DFT results

am-InGaZnO4, In atom (bonded to 5 O; 3.72 Å from the defect) at an O vacancy holding one H (charge -1; as H on metal; the missing O was bonded to 1 In and 2 Ga; nearest metals Ga at 1.5 Å, Zn at 1.6 Å, Zn at 2.3 Å, Ga at 2.5 Å and Ga at 3.0 Å) by r²SCAN (remark: such values missed their lab check, which had only other elements; a learned potential made the glass; metals trap two of the electrons, and in HSE06 such forms are almost never as stable as charge +1) -> ¹¹⁵In nuclear quadrupole coupling constant (C_Q) 278 MHz, quadrupolar asymmetry 0.87